PBE run on CsCl-type CaTl [Pm-3m] finished: calculated bandgap = 0.0 eV
SevenNet-0+D3(BJ) (machine-learned potential) run on Janus SnSSe [P3m1], -2.4% biaxial strain in the (0001) plane finished: strain energy = 9.869 meV/atom, average in-plane normal stress (+ tensile, − compressive) = -2.926 GPa